Simulation summary

Crystal	Symmetry	Method	per-atom electron population of the occupied Tl(6s) states	Occupied Tl 6s band centre relative to the VBM [eV]	per-atom electron population of the occupied Tl(6p) states	per-atom electron population of the occupied La(5d) states	per-atom electron population of the occupied La(4f) states	Occupied La 4f band centre relative to the VBM [eV]
Na$_2$TlLaCl$_6$ (sodium thallium lanthanum chloride)	R3	r2SCAN+rVV10	2.0	-2.69	0.7	1.5	0.2	-1.37